First-principles data

compound	symmetry	system	functional	result
wurtzite AlN	P63mc	C on N's site next to Y on Al's site, charge 0, spin 1/2, about C3v symmetry, nucleus: Al with 4 N at 1.89 to 1.95 Å, 7.15 Å from the atom with the most spin	DD-PBE0 on HSE06 geometries	²⁷Al CQ 3.77 MHz; net spin within the atom's Voronoi cell 0.001 electrons
alpha-aluminium oxide	-	lanthanum incorporated on the aluminum sublattice paired with lanthanum incorporated on the aluminum sublattice, charge -1, spin 1/2, about C1 symmetry, nucleus: Al with 6 O at 1.80 to 2.06 Å, 3.39 Å from the atom with the most spin	HSE06 hybrid DFT	²⁷Al CQ -11.6 MHz; EFG asymmetry parameter η 0.15; net spin within the atom's Voronoi cell 0.006 electrons; atomic s spin population ρs (PAW sphere) 0.004 electrons; Np↑ − Np↓ in the atom's PAW sphere 0.002 electrons; integrated d spin density inside the atomic PAW sphere 0.001 electrons